Calculations on the dissociation of adsorbed Ta(NH)Br4 to adsorbed TaBr4 and NH on N-terminated ε-TaN(10-11) with rev-vdW-DF2 (remark: the barrier may be too low, as DFT didn't follow the whole path) yield a Ta-N distance in the transition state (breaking bond) of 3.06 Å, a magnitude of the transition state's imaginary frequency (rigid slab) of 4 cm-1, a net Bader charge on the adsorbate in the transition state of -1.21 e and a zero-point correction to the forward barrier of 0.00 eV.